DFT results

In2NP (P3m1), (11-20) surface, 3.9 Å film
functional: WC
surface energy: 0.50 J/m2